Calculations on an O atom (neighbours Ga at 1.79 Å (which has 4 O), Ga at 1.93 Å (5 O), Zn at 2.00 Å (4 O)) in amorphous gallium-zinc oxide (5:1 Ga:Zn) (pristine, quenched model 8, 1 eV broadening, energies calibrated against the measured ZnO peak) with r2SCAN with a full core hole (remark: such values missed their lab check; a learned potential made the glass) yield an E_onset (O K-edge, σ = 0.25 Mb) of 532.27 eV, an O K-edge absorption centroid position in the 528–548 eV window of 538.52 eV, an energy position of peak 1 of 4 in the O K-edge X-ray absorption near-edge structure of 534.5 eV, a photon energy of O K-edge absorption peak 2 of 4 of 536.7 eV, an O K-edge XANES peak position (peak 3 of 4) of 539.2 eV and an O K-edge XANES peak energy (peak 4 of 4) of 541.3 eV. With r2SCAN with half a core hole, we obtain for an O atom (of a hydroxyl; neighbours Zn at 1.97 Å (which has 4 O), Zn at 2.06 Å (4 O), Ga at 2.10 Å (5 O); H at 0.984 Å; 0.98 Å from the defect) at interstitial H (charge +1; as a hydroxyl; nearest metals Zn at 2.3 Å, Zn at 2.5 Å, Ga at 2.7 Å, Ga at 3.0 Å and In at 3.0 Å) in a-InGaZnO4 (cooling rate 270 K/ps) (broadening width 1 eV, energies corrected to reproduce the experimental peak in ZnO) (remark: such values missed their lab check; a learned potential made the glass) an E_onset (O K-edge, σ = 0.25 Mb) of 534.00 eV, an O K-edge absorption centroid position in the 528–548 eV window of 540.23 eV, an energy position of peak 1 of 2 in the O K-edge X-ray absorption near-edge structure of 536.9 eV and a photon energy of O K-edge absorption peak 2 of 2 of 540.5 eV.